Ca2CN2F2 (P-3m1) / HSE06 / computed minimum direct band gap 5.35 eV / mass density 2.63 g/cm^3 / E_hull (compound itself excluded from the hull) 10 meV atom⁻¹
InDy5Ge2 (I4/mcm) / r2SCAN / mass density 8.48 g/cm^3 / E_hull (compound itself excluded from the hull) 12 meV atom⁻¹ / Fermi-level density of states 0.52 per eV per atom